- an O vacancy near the interface of amorphous Al2O3 on amorphous InGa3Zn2O8, 3.9 Å into the amorphous InGa3Zn2O8 from interface 2, at a site bonded to 2 Ga + 1 Zn: HSE06 (remark: one site in one model; a metastable level; the glass itself may hold the carrier; this method missed its lab check) (+1/0) charge transition level above the VBM of amorphous InGa3Zn2O8 1.96 eV, depth of the (+1/0) defect level below the conduction band edge of amorphous InGa3Zn2O8 0.90 eV, (+1/0) charge transition level above the VBM of amorphous Al2O3 1.56 eV, depth of the (+1/0) defect level below the conduction band edge of amorphous Al2O3 3.87 eV
- O vacancy with added H near the amorphous HfO2/amorphous InGa3Zn2O8 interface, within non-crystalline InGa3Zn2O8, 0.7 Å from interface no. 1: HSE06 (remark: one site in one model; a metastable level; the passivant doesn't stay bonded at the defect; this method missed its lab check) (+2/+1) charge transition level above the VBM of amorphous InGa3Zn2O8 1.88 eV